Relaxed structures from a DFT study of an As vacancy near the interface of HfO2 on In-terminated InAs(001)

They can include metastable forms and reference structures, such as a clean host or a free molecule. Learned potentials proposed many of the starting structures, and made any amorphous part.

A periodic cell (As39H2Hf42In48O95, charge -1), relaxed in HSE06:
226
Lattice="12.2171 0 0 0 12.2171 0 -0.5656 0.4822 28.2393" pbc="T T T"
O 0.931 0.743 0.044
In 5.729 9.667 0.003
In 12.096 2.745 0.297
In 5.896 3.34 0.274
In 8.59 6.938 0.438
In 9.279 11.893 0.472
In 2.837 0.08 0.841
In 2.724 6.566 0.798
As 10.61 8.029 1.686
As 1.192 4.662 1.756
As 7.343 4.992 1.774
As 7.346 10.803 1.828
As 10.358 1.631 1.85
As 4.556 1.7 1.942
As 4.502 8.072 1.886
As 1.232 10.707 2.13
In 11.867 6.27 3.236
In 2.89 3.26 3.275
In 8.837 3.327 3.263
In 8.984 9.325 3.385
In 11.881 0.142 3.483
In 5.968 0.152 3.479
In 5.896 6.462 3.47
In 2.887 9.298 3.561
As 1.322 1.733 4.804
As 4.326 4.831 4.843
As 10.411 4.765 4.837
As 7.488 1.754 4.894
As 1.237 7.705 4.869
As 4.438 10.851 5
As 7.392 7.99 5.055
As 10.284 10.936 5.064
In 2.845 0.222 6.348
In 5.847 3.242 6.315
In 12.017 3.245 6.333
In 11.998 9.372 6.344
In 2.769 6.241 6.43
In 8.869 6.271 6.381
In 8.698 0.219 6.764
In 5.92 9.55 6.829
As 4.461 1.622 7.879
As 10.581 1.708 7.893
As 7.411 4.701 7.906
As 4.335 7.722 7.922
As 10.546 7.716 7.865
As 1.414 10.785 7.873
As 1.326 4.675 7.963
In 6.328 11.954 8.598
In -0.134 12.309 9.328
In 2.915 3.131 9.443
In 9.007 3.179 9.389
In 5.865 6.21 9.411
In -0.153 6.24 9.505
In 2.944 9.291 9.499
In 9.309 8.904 9.795
As 7.373 1.5 10.569
As 4.629 10.875 10.76
As 1.328 1.605 10.913
As 4.335 4.754 11.003
As 10.426 4.764 10.976
As 1.359 7.81 11.049
As 10.707 10.731 11.005
As 7.383 7.679 11.062
In 8.906 12.275 12.115
In 6.019 3.122 12.188
In 2.959 12.26 12.274
In 11.963 3.151 12.361
In 5.923 9.372 12.528
In 2.827 6.294 12.624
In 8.929 6.193 12.651
In 0.027 9.309 12.786
As 4.501 1.63 13.666
As 10.242 1.643 13.694
As 7.723 10.793 13.884
As 1.25 4.575 13.999
As 7.301 4.579 14.06
As 10.573 7.646 14.175
As 4.33 7.927 14.151
As 1.578 11.042 14.187
In 6.017 12.334 15.115
In 3.093 3.147 15.204
In 11.864 0.408 15.269
In 8.562 2.707 15.464
In 11.54 5.535 15.502
In 5.606 6.041 15.456
In 9.399 9.493 15.636
In 3.25 9.699 15.929
O 3.922 4.882 16.047
O 11.098 10.791 16.012
O 10.103 4.124 16.098
O 5.163 10.804 16.223
O 6.685 1.666 16.439
O 2.705 1.722 16.592
O -0.154 1.963 16.78
H 8.265 9.331 16.92
O 9.409 1.72 17.18
O 1.577 9.274 17.303
O 5.633 6.317 17.616
O 8.443 6.545 17.648
O 10.927 8.351 17.596
O 11.788 5.375 17.678
Hf -0.269 10.111 17.725
Hf 10.712 3.224 17.811
O 4.126 9.058 17.805
Hf 1.451 1.692 18.02
Hf 3.872 5.295 18.053
Hf 5.674 10.369 18.18
Hf 5.843 1.814 18.263
O 4.705 3.367 18.304
O 0.793 11.947 18.307
O 2.284 3.93 18.541
Hf 10.244 6.727 18.498
O 7.53 11.402 18.521
O 4.906 12.291 18.495
O 10.115 10.905 18.591
O 2.298 6.548 18.679
Hf 9.075 0.504 18.789
Hf 7.084 6.815 18.975
O 6.914 8.891 18.974
O 9.744 4.587 19.127
Hf 2.573 8.69 19.077
O 0.109 3.095 19.19
O 7.554 2.036 19.258
Hf 0.774 5.166 19.427
O 10.029 2.125 19.634
O 2.61 1.321 19.669
O 0.464 9.618 19.67
Hf 8.639 9.97 19.713
O 2.897 10.601 19.76
O 9.016 7.788 19.857
O 4.355 5.14 20.029
O 11.753 6.857 19.974
O 7.242 5.095 20.073
Hf 3.486 3.232 20.215
O 4.327 7.938 20.192
O 5.336 10.468 20.244
Hf 8.462 3.515 20.307
O 5.055 1.9 20.42
Hf 1.21 11.496 20.404
Hf 4.231 12.14 20.459
O 11.734 12.536 20.595
O 9.01 11.854 20.718
O 2.138 4.908 20.974
Hf 11.524 2.389 21.103
O 1.826 7.863 21.096
O 10.211 9.544 21.228
Hf -0.07 8.424 21.262
O -0.3 4.545 21.392
Hf 3.454 6.522 21.404
O 6.869 7.324 21.476
Hf 5.604 8.921 21.509
O 7.661 9.783 21.693
O 1.201 2.529 21.844
O 2.63 12.189 21.816
O 5.787 12.358 21.916
O 6.958 3.307 22.022
O 9.709 3.263 21.972
O 8.868 5.877 22.048
Hf 8.861 7.975 22.012
Hf 10.555 11.524 22.085
O 0.378 10.448 22.167
O 3.717 2.914 22.259
Hf 6.895 5.322 22.332
O 4.987 5.624 22.502
Hf 5.497 1.974 22.598
O 11.133 1.19 22.701
O 10.847 7.468 22.652
Hf 10.545 5.107 22.812
O 4.218 8.064 22.786
Hf 1.403 4.479 22.869
Hf 2.31 1.469 23.227
O 5.568 10.113 23.244
Hf 7.126 11.426 23.189
O 2.714 5.903 23.29
O 9.009 12.261 23.401
O 0.067 5.631 23.829
Hf 9.804 1.955 23.994
O 8.591 8.09 23.972
O 4.077 1.069 24.085
O 6.691 1.086 24.095
O 11.046 3.529 24.137
O 10.821 10.639 24.054
O 0.988 0.435 24.336
O 1.865 3.185 24.31
O 6.846 5.375 24.339
Hf 4.509 6.176 24.411
Hf 0.698 10.608 24.389
Hf 4.242 9.272 24.573
O 9.813 5.768 24.677
O 0.364 8.604 24.715
O 2.721 10.599 24.71
Hf 10.574 7.849 24.805
O 8.358 3.045 24.901
O 7.734 10.557 24.985
O 5.739 7.84 25.074
O 3.164 7.667 25.264
O 4.111 4.569 25.39
O 10.623 0.957 25.523
Hf 11.556 4.826 25.723
Hf 7.465 8.593 25.735
Hf 9.595 11.219 25.677
Hf 8.244 4.895 25.903
Hf 6.987 1.846 25.972
O 9.678 9.146 26.045
Hf 3.877 12.273 26.013
Hf 1.326 7.39 26.126
O 4.994 10.446 26.082
O 1.35 5.358 26.19
O 11.514 6.837 26.247
Hf 0.345 1.027 26.294
Hf 2.535 3.699 26.28
O 0.212 11.135 26.333
O 2.41 1.486 26.424
O 0.234 3.141 26.588
O 8.074 6.78 26.641
O 8.211 0.514 26.665
O 5.271 1.246 26.681
O 6.886 3.662 26.992
O 9.996 4.376 26.953
H 2.854 6.741 27.441
O 6.904 8.939 27.662
O 10.075 11.191 27.683
O 0.97 8.473 27.769
O 3.46 11.535 27.877
O 3.397 4.082 27.963
In -0.407 10.06 28.225

A periodic cell (As39H2Hf42In48O95, net moment 1 μB), relaxed in HSE06:
226
Lattice="12.2171 0 0 0 12.2171 0 -0.5656 0.4822 28.2393" pbc="T T T"
O 0.894 0.749 0.042
In 12.045 2.768 0.263
In 5.9 3.346 0.258
In 8.594 6.929 0.432
In 9.281 11.893 0.464
In 2.836 0.114 0.789
In 2.72 6.567 0.798
As 1.182 4.66 1.743
As 10.621 8.016 1.673
As 7.346 4.985 1.783
As 7.345 10.798 1.816
As 10.35 1.632 1.851
As 4.546 1.715 1.932
As 4.503 8.073 1.888
As 1.256 10.728 2.107
In 11.871 6.26 3.231
In 2.878 3.27 3.267
In 8.844 3.323 3.273
In 8.988 9.313 3.34
In 5.958 0.149 3.44
In 11.906 0.157 3.449
In 5.886 6.455 3.461
In 2.882 9.3 3.549
As 1.312 1.745 4.808
As 4.324 4.831 4.848
As 10.407 4.77 4.843
As 7.44 1.755 4.891
As 1.24 7.708 4.863
As 7.415 7.984 5.03
As 4.415 10.891 4.987
As 10.323 10.899 5.007
In 11.996 3.24 6.338
In 5.83 3.254 6.339
In 12.009 9.357 6.35
In 2.82 0.241 6.362
In 2.79 6.272 6.428
In 8.875 6.274 6.392
In 8.756 0.197 6.613
In 5.938 9.571 6.711
As 4.415 1.657 7.896
As 10.54 1.677 7.899
As 1.314 4.702 7.949
As 7.402 4.715 7.909
As 10.537 7.729 7.872
As 4.379 7.778 7.919
As 1.403 10.791 7.875
In 6.173 12.007 8.792
In -0.151 12.296 9.341
In 8.994 3.191 9.385
In 5.873 6.232 9.421
In 2.879 3.17 9.45
In -0.166 6.247 9.506
In 2.917 9.285 9.494
In 9.311 8.914 9.807
As 7.387 1.512 10.596
As 4.585 10.844 10.803
As 1.306 1.62 10.902
As 4.325 4.777 10.994
As 10.42 4.764 10.973
As 10.703 10.732 11.022
As 7.388 7.69 11.07
As 1.349 7.807 11.052
In 8.894 12.253 12.146
In 5.995 3.141 12.19
In 2.931 12.293 12.286
In 11.95 3.153 12.37
In 2.821 6.3 12.635
In 5.949 9.371 12.563
In 8.925 6.191 12.656
In 0.029 9.313 12.799
As 4.509 1.627 13.668
As 10.23 1.645 13.695
As 7.744 10.769 13.923
As 1.255 4.567 13.996
As 7.299 4.579 14.058
As 10.584 7.631 14.171
As 4.326 7.932 14.153
As 1.573 11.049 14.191
In 6.029 12.326 15.116
In 3.101 3.147 15.21
In 11.848 0.411 15.275
In 8.556 2.706 15.472
In 11.548 5.523 15.503
In 5.605 6.045 15.456
In 9.451 9.422 15.721
In 3.252 9.704 15.936
O 3.923 4.886 16.043
O 11.11 10.786 16.014
O 10.102 4.121 16.094
O 5.157 10.807 16.222
O 6.688 1.671 16.431
O 2.708 1.719 16.59
O -0.15 1.962 16.776
H 8.218 9.332 16.915
O 9.415 1.717 17.177
O 1.581 9.274 17.302
O 5.638 6.317 17.61
O 8.446 6.55 17.642
O 10.902 8.364 17.567
O 11.791 5.377 17.673
Hf -0.253 10.125 17.733
Hf 10.714 3.224 17.812
O 4.131 9.056 17.805
Hf 1.455 1.694 18.019
Hf 3.875 5.297 18.052
Hf 5.678 10.369 18.181
Hf 5.847 1.816 18.262
O 4.707 3.368 18.299
O 0.794 11.945 18.303
O 2.287 3.93 18.538
Hf 10.246 6.729 18.493
O 7.533 11.401 18.519
O 4.912 12.293 18.492
O 10.117 10.902 18.587
O 2.302 6.548 18.677
Hf 9.078 0.503 18.789
Hf 7.087 6.816 18.974
O 6.915 8.891 18.981
O 9.746 4.591 19.122
Hf 2.581 8.688 19.08
O 0.113 3.095 19.186
O 7.559 2.038 19.253
Hf 0.779 5.168 19.426
O 10.033 2.128 19.631
O 2.613 1.32 19.668
O 0.467 9.617 19.671
Hf 8.641 9.971 19.715
O 2.9 10.603 19.757
O 9.021 7.787 19.855
O 4.36 5.14 20.027
O 11.757 6.864 19.963
O 7.246 5.096 20.072
Hf 3.491 3.233 20.212
O 4.33 7.937 20.19
O 5.339 10.469 20.243
Hf 8.466 3.516 20.305
O 5.06 1.902 20.415
Hf 1.216 11.497 20.411
Hf 4.236 12.142 20.457
O 11.738 12.535 20.59
O 9.014 11.854 20.717
O 2.143 4.908 20.973
Hf 11.529 2.387 21.101
O 1.83 7.86 21.095
O 10.216 9.543 21.228
Hf -0.066 8.422 21.262
O -0.295 4.548 21.387
Hf 3.459 6.521 21.405
O 6.874 7.323 21.476
Hf 5.609 8.921 21.506
O 7.666 9.783 21.694
O 1.204 2.53 21.844
O 2.636 12.188 21.817
O 5.789 12.361 21.916
O 6.964 3.306 22.02
O 9.714 3.26 21.971
O 8.874 5.876 22.048
Hf 8.866 7.974 22.011
Hf 10.559 11.522 22.084
O 0.384 10.45 22.168
O 3.721 2.911 22.257
Hf 6.9 5.322 22.33
O 4.993 5.623 22.506
Hf 5.504 1.977 22.596
O 11.141 1.187 22.7
O 10.852 7.466 22.651
Hf 10.552 5.106 22.809
O 4.221 8.065 22.784
Hf 1.41 4.476 22.868
Hf 2.315 1.469 23.224
O 5.572 10.113 23.241
Hf 7.129 11.425 23.187
O 2.72 5.9 23.291
O 9.013 12.26 23.401
O 0.073 5.631 23.825
Hf 9.808 1.955 23.987
O 8.597 8.086 23.973
O 4.078 1.071 24.093
O 6.694 1.087 24.095
O 11.054 3.528 24.134
O 10.826 10.638 24.054
O 1 0.439 24.344
O 1.874 3.183 24.313
O 6.861 5.369 24.341
Hf 4.51 6.175 24.413
Hf 0.704 10.611 24.388
Hf 4.246 9.271 24.568
O 9.821 5.764 24.68
O 0.37 8.607 24.716
O 2.725 10.597 24.711
Hf 10.58 7.85 24.804
O 8.367 3.042 24.906
O 7.737 10.555 24.983
O 5.744 7.838 25.071
O 3.17 7.666 25.265
O 4.12 4.567 25.396
O 10.622 0.958 25.521
Hf 11.571 4.83 25.715
Hf 7.469 8.591 25.732
Hf 9.598 11.217 25.672
Hf 8.248 4.895 25.893
Hf 6.989 1.845 25.971
O 9.682 9.146 26.045
Hf 3.883 12.273 26.009
Hf 1.331 7.396 26.126
O 5.001 10.448 26.078
O 1.361 5.364 26.186
O 11.522 6.838 26.245
Hf 0.339 1.033 26.291
Hf 2.538 3.7 26.283
O 0.214 11.138 26.333
O 2.412 1.48 26.461
O 0.247 3.148 26.583
O 8.079 6.775 26.642
O 8.211 0.513 26.665
O 5.273 1.249 26.685
O 6.892 3.664 26.993
O 10.019 4.366 26.963
H 2.861 6.746 27.447
O 6.904 8.93 27.664
O 10.076 11.188 27.684
O 0.974 8.477 27.772
O 3.47 11.529 27.877
O 3.398 4.093 27.968
In -0.399 10.068 28.213
In 5.163 10.144 28.229

A periodic cell (As39H2Hf42In48O95, charge -3), relaxed in HSE06:
226
Lattice="12.2171 0 0 0 12.2171 0 -0.5656 0.4822 28.2393" pbc="T T T"
In 0.174 9.537 0.009
In 5.771 9.666 0.02
O 1.062 0.689 0.063
In 5.894 3.25 0.274
In 8.609 6.891 0.415
In 0.168 2.633 0.471
In 9.335 11.921 0.481
In 2.792 6.575 0.783
In 2.899 12.198 0.938
As 10.688 7.939 1.61
As 7.38 4.903 1.705
As 1.324 4.654 1.821
As 7.398 10.817 1.82
As 10.463 1.619 1.871
As 4.546 8.066 1.908
As 4.575 1.652 1.991
As 1.273 10.624 2.179
In 8.898 3.313 3.272
In 11.935 6.239 3.273
In 9.089 9.279 3.293
In 2.955 3.219 3.39
In 5.923 6.335 3.397
In 5.997 0.117 3.532
In 11.947 0.094 3.539
In 2.977 9.288 3.667
As 7.544 7.794 4.821
As 1.4 1.665 4.887
As 7.518 1.759 4.879
As 10.499 4.704 4.852
As 4.379 4.809 4.913
As 1.287 7.682 4.909
As 10.319 10.872 5.024
As 4.593 10.774 5.124
In 2.96 0.155 6.441
In 12.025 3.144 6.41
In 5.916 3.214 6.383
In 9.01 6.282 6.383
In 11.962 9.288 6.389
In 2.844 6.271 6.514
In 6.525 9.503 6.69
In 8.452 12.166 6.675
As 10.423 1.561 7.806
As 4.521 7.858 7.806
As 7.439 4.772 7.903
As 1.376 10.793 7.878
As 4.545 1.6 7.993
As 1.279 4.726 7.979
As 10.355 7.905 7.985
In 6.511 12.147 9.19
In 9.062 3.234 9.314
In 8.393 9.5 9.283
In 11.953 12.265 9.349
In 2.886 3.151 9.426
In 5.851 6.279 9.426
In 2.995 9.301 9.391
In 11.976 6.391 9.467
As 7.514 1.77 10.83
As 10.508 10.591 10.825
As 4.588 10.871 10.819
As 1.273 1.605 10.858
As 10.455 4.806 10.945
As 4.291 4.798 10.983
As 1.383 7.87 10.991
As 7.384 7.703 11.052
In 9.025 12.277 12.112
In 11.968 3.181 12.329
In 5.997 3.316 12.295
In 2.901 12.305 12.259
In 5.913 9.309 12.518
In 2.788 6.337 12.591
In 8.946 6.263 12.585
In -0.049 9.396 12.627
As 4.488 1.668 13.631
As 10.272 1.677 13.717
As 7.686 10.842 13.835
As 1.236 4.607 13.992
As 7.344 4.682 14.132
As 10.593 7.689 14.133
As 4.286 7.944 14.168
As 1.551 11.041 14.159
In 5.988 12.36 15.09
In 3.074 3.16 15.182
In 11.888 0.414 15.254
In 8.554 2.726 15.451
In 11.515 5.571 15.483
In 5.584 6.082 15.466
In 9.353 9.557 15.525
In 3.225 9.724 15.908
O 11.072 10.816 16.016
O 10.102 4.142 16.104
O 3.916 4.883 16.057
O 5.157 10.824 16.22
O 6.656 1.667 16.446
O 2.689 1.744 16.593
O -0.169 1.971 16.798
H 8.328 9.331 16.899
O 9.385 1.74 17.187
O 1.561 9.287 17.303
O 5.608 6.335 17.638
O 10.941 8.347 17.625
O 11.779 5.381 17.687
O 8.432 6.542 17.654
Hf -0.297 10.113 17.709
Hf 10.703 3.234 17.804
O 4.108 9.078 17.802
Hf 1.44 1.705 18.02
Hf 3.858 5.292 18.051
Hf 5.662 10.377 18.164
Hf 5.829 1.816 18.261
O 4.689 3.367 18.317
O 0.786 11.956 18.313
O 2.267 3.93 18.548
Hf 10.238 6.728 18.496
O 7.52 11.409 18.521
O 4.89 12.294 18.499
O 10.108 10.916 18.599
O 2.287 6.551 18.687
Hf 9.063 0.512 18.785
Hf 7.073 6.821 18.974
O 6.907 8.898 18.956
O 9.735 4.587 19.137
Hf 2.557 8.699 19.063
O 0.094 3.103 19.202
O 7.538 2.034 19.265
Hf 0.756 5.17 19.429
O 10.017 2.124 19.641
O 2.597 1.32 19.672
O 0.449 9.628 19.667
Hf 8.627 9.975 19.704
O 2.886 10.599 19.769
O 9.007 7.795 19.855
O 4.335 5.137 20.032
O 11.739 6.855 19.983
O 7.227 5.089 20.063
Hf 3.468 3.234 20.223
O 4.311 7.941 20.188
O 5.325 10.466 20.238
Hf 8.455 3.512 20.308
O 5.035 1.898 20.43
Hf 1.197 11.505 20.392
Hf 4.219 12.137 20.46
O 11.72 12.538 20.602
O 8.996 11.856 20.722
O 2.119 4.909 20.979
Hf 11.512 2.397 21.105
O 1.81 7.872 21.098
O 10.198 9.549 21.232
Hf -0.084 8.433 21.256
O -0.311 4.548 21.405
Hf 3.43 6.526 21.394
O 6.854 7.324 21.453
Hf 5.59 8.922 21.5
O 7.648 9.778 21.683
O 1.192 2.53 21.847
O 2.617 12.194 21.817
O 5.782 12.351 21.907
O 6.942 3.304 22.014
O 9.7 3.266 21.975
O 8.85 5.876 22.042
Hf 8.851 7.974 22.005
Hf 10.548 11.527 22.085
O 0.368 10.447 22.167
O 3.705 2.918 22.268
Hf 6.87 5.322 22.303
O 4.962 5.624 22.475
Hf 5.484 1.967 22.593
O 10.835 7.468 22.647
O 11.123 1.197 22.702
Hf 10.527 5.108 22.822
O 4.21 8.062 22.782
Hf 1.383 4.488 22.878
Hf 2.298 1.468 23.236
O 5.563 10.108 23.241
Hf 7.124 11.42 23.181
O 2.699 5.907 23.286
O 9.004 12.261 23.401
O 0.047 5.627 23.851
Hf 9.806 1.945 24.012
O 8.576 8.1 23.96
O 4.077 1.062 24.069
O 6.679 1.066 24.085
O 10.819 10.644 24.059
O 11.029 3.528 24.155
O 0.965 0.424 24.328
O 1.836 3.183 24.31
O 6.78 5.388 24.305
Hf 4.517 6.172 24.393
Hf 0.693 10.594 24.39
Hf 4.236 9.266 24.574
O 9.787 5.781 24.653
O 0.353 8.59 24.713
O 2.721 10.603 24.708
Hf 10.559 7.835 24.803
O 8.326 3.037 24.857
O 7.731 10.564 24.982
O 5.726 7.839 25.072
O 3.153 7.662 25.253
O 4.085 4.578 25.381
O 10.636 0.944 25.529
Hf 7.452 8.6 25.731
Hf 9.597 11.213 25.687
Hf 11.497 4.805 25.765
Hf 8.202 4.889 25.883
Hf 6.99 1.826 25.957
O 9.666 9.141 26.038
Hf 3.88 12.259 26.011
Hf 1.318 7.356 26.114
O 5.004 10.43 26.077
O 1.315 5.327 26.224
Hf 0.365 1.002 26.297
Hf 2.526 3.69 26.271
O 11.494 6.827 26.251
O 0.233 11.119 26.338
O 2.413 1.48 26.352
O 0.19 3.11 26.638
O 8.046 6.781 26.601
O 8.232 0.515 26.662
O 5.275 1.231 26.674
O 6.854 3.636 26.948
O 9.894 4.415 26.894
H 2.88 6.7 27.419
O 1.007 8.446 27.748
O 6.924 8.925 27.664
O 10.107 11.191 27.682
O 3.483 11.523 27.871
O 3.4 4.008 27.954

A periodic cell (As39H2Hf42In48O95, charge -2, net moment 1 μB), relaxed in HSE06:
226
Lattice="12.2171 0 0 0 12.2171 0 -0.5656 0.4822 28.2393" pbc="T T T"
In 5.748 9.675 0.007
O 1.02 0.717 0.059
In 5.893 3.319 0.28
In 0.086 2.666 0.423
In 8.597 6.933 0.429
In 9.308 11.914 0.472
In 2.766 6.573 0.788
In 2.88 0.027 0.905
As 10.627 8.011 1.677
As 1.267 4.671 1.803
As 7.351 4.983 1.761
As 7.371 10.819 1.823
As 10.408 1.638 1.851
As 4.527 8.079 1.896
As 4.58 1.682 1.971
As 1.235 10.676 2.157
In 2.939 3.247 3.333
In 8.868 3.339 3.257
In 11.891 6.269 3.256
In 9.003 9.322 3.377
In 5.999 0.142 3.513
In 11.893 0.13 3.517
In 5.916 6.446 3.474
In 2.913 9.29 3.597
As 1.351 1.714 4.829
As 10.441 4.754 4.842
As 7.517 1.772 4.887
As 4.363 4.828 4.879
As 1.259 7.697 4.888
As 7.432 7.961 5.036
As 4.477 10.833 5.032
As 10.299 10.913 5.074
In 2.878 0.203 6.388
In 5.883 3.234 6.357
In 12.046 3.237 6.354
In 8.939 6.289 6.405
In 11.981 9.319 6.387
In 2.787 6.234 6.459
In 8.723 0.227 6.746
In 6.008 9.514 6.842
As 4.499 1.603 7.912
As 10.596 1.701 7.903
As 7.431 4.731 7.913
As 4.366 7.723 7.926
As 10.472 7.793 7.939
As 1.402 10.784 7.878
As 1.31 4.702 7.986
In 6.455 11.931 8.633
In 2.917 3.13 9.432
In 9.018 3.194 9.382
In 8.841 9.333 9.423
In -0.165 12.274 9.375
In 5.886 6.231 9.459
In 12.016 6.304 9.508
In 2.955 9.298 9.483
As 7.413 1.509 10.593
As 4.653 10.87 10.747
As 1.335 1.6 10.9
As 10.652 10.642 10.932
As 4.337 4.742 10.999
As 10.441 4.766 10.976
As 7.426 7.704 11.037
As 1.375 7.816 11.041
In 8.982 12.261 12.087
In 6.034 3.131 12.191
In 2.971 12.255 12.256
In -0.24 3.149 12.351
In 5.93 9.32 12.493
In 8.938 6.229 12.613
In 2.832 6.293 12.612
In 0.001 9.332 12.73
As 4.507 1.629 13.654
As 10.258 1.646 13.697
As 7.712 10.809 13.839
As 1.248 4.582 13.997
As 7.323 4.591 14.055
As 10.578 7.66 14.163
As 4.328 7.924 14.155
As 1.586 11.031 14.171
In 6.02 12.331 15.102
In 3.088 3.141 15.185
In 11.887 0.404 15.253
In 5.604 6.03 15.442
In 8.565 2.712 15.45
In 11.531 5.55 15.492
In 9.368 9.537 15.564
In 3.247 9.703 15.916
O 3.922 4.869 16.046
O 11.091 10.801 16.009
O 10.105 4.129 16.098
O 5.174 10.803 16.222
O 6.675 1.654 16.444
O 2.701 1.727 16.591
O -0.159 1.964 16.785
H 8.312 9.337 16.915
O 9.398 1.729 17.182
O 1.57 9.279 17.304
O 5.626 6.314 17.614
O 8.44 6.542 17.647
O 10.939 8.347 17.619
O 11.784 5.376 17.682
Hf -0.283 10.109 17.715
Hf 10.709 3.227 17.805
O 4.117 9.065 17.804
Hf 1.447 1.699 18.016
Hf 3.867 5.289 18.044
Hf 5.67 10.369 18.173
Hf 5.837 1.809 18.259
O 4.698 3.362 18.308
O 0.789 11.952 18.312
O 2.276 3.926 18.54
Hf 10.242 6.727 18.497
O 7.524 11.405 18.524
O 4.896 12.289 18.497
O 10.112 10.913 18.594
O 2.294 6.546 18.681
Hf 9.068 0.508 18.786
Hf 7.077 6.815 18.965
O 6.912 8.891 18.963
O 9.739 4.585 19.13
Hf 2.564 8.694 19.069
O 0.101 3.099 19.197
O 7.545 2.034 19.261
Hf 0.767 5.168 19.425
O 10.023 2.123 19.638
O 2.6 1.318 19.671
O 0.455 9.626 19.669
Hf 8.636 9.972 19.706
O 2.892 10.598 19.768
O 9.012 7.79 19.857
O 4.343 5.136 20.024
O 11.748 6.854 19.979
O 7.234 5.094 20.066
Hf 3.477 3.232 20.215
O 4.319 7.938 20.19
O 5.331 10.465 20.243
Hf 8.457 3.514 20.305
O 5.043 1.897 20.425
Hf 1.204 11.504 20.394
Hf 4.224 12.136 20.46
O 11.727 12.538 20.605
O 9.003 11.855 20.721
O 2.127 4.905 20.975
Hf 11.515 2.396 21.105
O 1.817 7.868 21.095
O 10.204 9.548 21.23
Hf -0.078 8.43 21.256
O -0.308 4.548 21.403
Hf 3.439 6.521 21.395
O 6.86 7.324 21.467
Hf 5.596 8.92 21.506
O 7.653 9.782 21.688
O 1.192 2.53 21.849
O 2.623 12.193 21.817
O 5.784 12.355 21.912
O 6.948 3.306 22.017
O 9.701 3.267 21.974
O 8.857 5.878 22.047
Hf 8.854 7.976 22.008
Hf 10.55 11.528 22.085
O 0.372 10.448 22.171
O 3.708 2.914 22.262
Hf 6.879 5.324 22.314
O 4.97 5.619 22.48
Hf 5.49 1.971 22.594
O 11.118 1.198 22.704
O 10.84 7.471 22.65
Hf 10.533 5.109 22.821
O 4.215 8.059 22.787
Hf 1.389 4.487 22.875
Hf 2.303 1.471 23.23
O 5.562 10.11 23.244
Hf 7.122 11.423 23.183
O 2.704 5.906 23.285
O 9.004 12.259 23.407
O 0.053 5.628 23.847
Hf 9.795 1.954 24.005
O 8.58 8.103 23.966
O 4.075 1.066 24.077
O 6.684 1.079 24.091
O 10.818 10.642 24.059
O 11.024 3.533 24.156
O 0.972 0.433 24.332
O 1.845 3.186 24.312
O 6.793 5.395 24.319
Hf 4.519 6.177 24.395
Hf 0.694 10.602 24.385
Hf 4.233 9.27 24.574
O 9.791 5.786 24.663
O 0.356 8.6 24.718
O 2.717 10.604 24.707
Hf 10.562 7.846 24.803
O 8.329 3.05 24.878
O 7.726 10.566 24.986
O 5.727 7.845 25.079
O 3.153 7.665 25.258
O 4.093 4.58 25.386
O 10.626 0.954 25.525
Hf 7.454 8.602 25.733
Hf 9.591 11.22 25.677
Hf 11.509 4.819 25.755
Hf 8.217 4.901 25.897
Hf 6.981 1.843 25.966
O 9.668 9.149 26.043
Hf 3.873 12.271 26.008
Hf 1.317 7.373 26.121
O 4.991 10.441 26.081
O 1.323 5.343 26.219
Hf 0.355 1.017 26.29
Hf 2.529 3.701 26.274
O 11.498 6.838 26.251
O 0.226 11.133 26.338
O 2.409 1.491 26.381
O 0.197 3.127 26.624
O 8.05 6.79 26.628
O 8.217 0.523 26.664
O 5.268 1.238 26.678
O 9.918 4.417 26.914
O 6.859 3.657 26.978
H 2.871 6.728 27.427
O 6.913 8.948 27.664
O 10.091 11.198 27.68
O 0.982 8.46 27.764
O 3.468 11.532 27.876
O 3.395 4.049 27.962
In -0.399 10.049 28.232
